aqueous Si–O bond cleavage by H2O, assisted by H3PO4, in the low-k organosilicate model cluster Si(OSiH3)(CH3)2-OSiH3, 3 extra explicit H2O, [etchant] = 1 M, direct route, no adduct by ωB97M-V/SMD//B3LYP-D4 (remark: this method missed its lab check) => free energy of activation ΔG_act (25 °C, max. rise from reactants or any prior minimum) 102.8 kJ mol⁻¹, base-10 logarithm of the per-bond Eyring rate in s⁻¹ at 25 °C and an etchant concentration of 1 mol L⁻¹ -5.2, log_10 of the per-bond second-order Eyring rate constant (M⁻¹ s⁻¹) at 25 °C in the dilute limit -5.2
Ge(SiH3)(OH)2–SiH3 + H2O (aqueous Ge–Si cleavage assisted by H3PO4, SiGe cluster model), 3 extra explicit H2O, [etchant] = 1 M, direct route, no adduct by LC-ωPBE-D3(BJ)/SMD//B3LYP-D4 (remark: this method missed its lab check; a lower path may exist; ωB97M-V's barriers for Ge and SiGe are far above those from measured etch rates) => free energy of activation ΔG_act (25 °C, max. rise from reactants or any prior minimum) 184.5 kJ mol⁻¹, base-10 logarithm of the per-bond Eyring rate in s⁻¹ at 25 °C and an etchant concentration of 1 mol L⁻¹ -19.5
aqueous cleavage of the Si-O bond of SiF2-O in the ring SiF2O(SiH2O) (a cluster model of strained SiO2) by water, +3 explicit H2O, pure H2O, associative, not the lowest path found by LC-ωPBE-D3(BJ)/SMD//B3LYP-D4 (remark: this method missed its lab check; rough, as a constrained structure stands in for a saddle) => free energy of activation ΔG_act (25 °C, max. rise from reactants or any prior minimum) 30.0 kJ mol⁻¹
the aqueous cleavage of the Si-O bond of Si(OSiH3)F2-OSiH3 (a cluster model of SiO2) by H3PO4 with H3O⁺, 3 further explicit waters, etchant at 1 mol/L, its parts already together, associative path by ωB97M-V/C-PCM//B3LYP-D4 (remark: this method missed its lab check) => free energy of activation ΔG_act (25 °C, max. rise from reactants or any prior minimum) 80.7 kJ mol⁻¹, log10 of the pseudo-first-order Eyring rate constant per bond in s⁻¹ at 25 °C and 1 mol/L preassociated etchant -1.3
Si-O bond cleavage in SiF3-OB(OH)2 (a borosilicate glass cluster model) by HF with H3O⁺ in aqueous solution, associative route in 1 M pre-associated etchant with 3 extra explicit solvent waters by ωB97M-V/C-PCM//B3LYP-D4 (remark: this method missed its lab check) => free energy of activation ΔG_act (25 °C, max. rise from reactants or any prior minimum) 68.1 kJ mol⁻¹, log10 of the pseudo-first-order Eyring rate constant per bond in s⁻¹ at 25 °C and 1 mol/L preassociated etchant 0.9
the aqueous cleavage of the Si-O bond of Si(OH)3-OSiH3 (a cluster model of SiO2) by HF with acetic acid, 3 further explicit waters, etchant at 1 mol/L, its parts already together, associative path by ωB97M-V/C-PCM//B3LYP-D4 (remark: this method missed its lab check) => free energy of activation ΔG_act (25 °C, max. rise from reactants or any prior minimum) 54.7 kJ mol⁻¹, log10 of the pseudo-first-order Eyring rate constant per bond in s⁻¹ at 25 °C and 1 mol/L preassociated etchant 3.2
aqueous oxidation of the Si-Si bond of SiHF-Si on an edge of a ten-atom cage cut from silicon and capped with H, as on a (100) face (a cluster model of silicon) by peracetic acid, stepwise oxidation mechanism, 3 additional explicit waters, etchant concentration 1 mol/L by LC-ωPBE-D3(BJ)/SMD//B3LYP-D4 (remark: this method missed its lab check; a structure keeps a stray imaginary mode) => free energy of activation ΔG_act (25 °C, max. rise from reactants or any prior minimum) 86.8 kJ mol⁻¹, base-10 logarithm of the per-bond Eyring rate in s⁻¹ at 25 °C and an etchant concentration of 1 mol L⁻¹ -2.4
aqueous cleavage of the B-N bond of B(OH)2-NHBH2 (a cluster model of boron nitride) by water, in neat water with 3 additional explicit waters, associative route by r2SCAN-D4/SMD//B3LYP-D4 (remark: this method missed its lab check; a lower path may exist) => free energy of activation ΔG_act (25 °C, max. rise from reactants or any prior minimum) 92.3 kJ mol⁻¹, log10 of the pseudo-first-order Eyring rate constant per bond in s⁻¹ at 25 °C in pure water -3.4
aqueous cleavage of the Si-H bond of Si(SiH3)(CH3)(OH)-H (a cluster model of silicon with carbon) by water, in neat water with 3 additional explicit waters, associative route by DLPNO-CCSD(T)/CBS//B3LYP-D4 plus ωB97M-V/SMD solvation (remark: this method missed its lab check) => free energy of activation ΔG_act (25 °C, max. rise from reactants or any prior minimum) 133.8 kJ mol⁻¹, log10 of the pseudo-first-order Eyring rate constant per bond in s⁻¹ at 25 °C in pure water -10.6
Si(OH)3-N(SiH3)2 + H2SO4 reaction in water (Si–N bond breaking, silicon nitride cluster model), associative route in 1 M pre-associated etchant with 3 extra explicit solvent waters by LC-ωPBE-D3(BJ)/SMD//B3LYP-D4 (remark: this method missed its lab check; ωB97M-V's Si-N barriers are far below those from measured etch rates) => free energy of activation ΔG_act (25 °C, max. rise from reactants or any prior minimum) 43.3 kJ mol⁻¹, log10 of the pseudo-first-order Eyring rate constant per bond in s⁻¹ at 25 °C and 1 mol/L preassociated etchant 5.2
Si-O bond cleavage in Si(OH)3-OH by H2F3⁻ in aqueous solution, extra explicit waters: 3, etchant: 1 M, mechanism: associative, path: alternative to the lowest found by r2SCAN-D4/SMD//B3LYP-D4 (remark: this method missed its lab check) => free energy of activation ΔG_act (25 °C, max. rise from reactants or any prior minimum) 40.3 kJ mol⁻¹
Si-Si cleavage reaction between F⁻(aq) and the Si(SiH3)2(OH)-SiH3 cluster model of silicon, 1 further explicit water, etchant at 1 mol/L, associative path by ωB97M-V/C-PCM//B3LYP-D4 (remark: this method missed its lab check; B3LYP-D4 and ωB97M-V disagree, so the saddle may be misplaced; with so few waters the separated reactants lie too high, so the etchant seems too reactive) => free energy of activation ΔG_act (25 °C, max. rise from reactants or any prior minimum) 25.1 kJ mol⁻¹, base-10 logarithm of the per-bond Eyring rate in s⁻¹ at 25 °C and an etchant concentration of 1 mol L⁻¹ 8.4
aqueous cleavage of the Si-N bond of Si(NH2)2F-NHSiH3 (a cluster model of silicon nitride) by NH2OH (by its O), extra explicit waters: 3, etchant: 1 M, mechanism: associative, path: alternative to the lowest found by ωB97M-V/SMD//B3LYP-D4 (remark: this method missed its lab check; ωB97M-V's Si-N barriers are far below those from measured etch rates) => free energy of activation ΔG_act (25 °C, max. rise from reactants or any prior minimum) 61.9 kJ mol⁻¹
cleavage of the Ga–P bond by H3PO4 in water for the GaCl2(H2O)-PH2 cluster model of GaP, 3 addl. explicit H2O, 1 M etchant, alt. path (not lowest found), ligand association at the metal first by PBE0-D3(BJ)/SMD//B3LYP-D4 (remark: this method missed its lab check; the metal has fewer neighbors than in many solids, so may react far more easily than its film; the metal may hold too few waters; ωB97M-V's barriers on metals are below measured ones) => free energy of activation ΔG_act (25 °C, max. rise from reactants or any prior minimum) 36.2 kJ mol⁻¹
aqueous Al(OH)2(H2O)-OAl(OH)2(H2O) + H2PO4⁻ reaction (Al–O cleavage, Al2O3 cluster model), 3 addl. explicit H2O, 1 M etchant, alt. path (not lowest found), ligand association at the metal first by ωB97M-V/C-PCM//B3LYP-D4 (remark: this method missed its lab check; the metal has fewer neighbors than in many solids, so may react far more easily than its film; the metal may hold too few waters; ωB97M-V's barriers on metals are below measured ones; forms with a further bridge, which can be much lower, were left out) => free energy of activation ΔG_act (25 °C, max. rise from reactants or any prior minimum) 40.3 kJ mol⁻¹
aqueous cleavage of the B-N bond of B(OH)2-NHB(NH2)2 (a cluster model of boron nitride) by HF, 3 additional explicit H₂O, etchant at 1 mol L⁻¹, associative reaction path by r2SCAN-D4/SMD//B3LYP-D4 (remark: this method missed its lab check) => free energy of activation ΔG_act (25 °C, max. rise from reactants or any prior minimum) 54.6 kJ mol⁻¹, base-10 logarithm of the per-bond Eyring rate in s⁻¹ at 25 °C and an etchant concentration of 1 mol L⁻¹ 3.2